Simulation summary

DFT (r2SCAN) gives C on Ga's site with added H near the interface of Al2O3 on GaN(0001) (interface 1 (Al₂O₃ on Ga-polar GaN(0001)), 3.3 Å into the GaN) (remark: one site in one model; the passivant doesn't stay bonded at the defect; this method missed its lab check) a bond length N-H (q = +2) of 1.009 Å, a harmonic N-H stretching-mode wavenumber (q = +2) of 3567 cm⁻¹, an anharmonically corrected N-H stretching frequency, q = +2 of 3408 cm⁻¹, a harmonic N–²H stretching frequency, charge state +2 of 2606 cm⁻¹ and an anharmonic N–D stretching-mode wavenumber (q = +2) of 2521 cm⁻¹.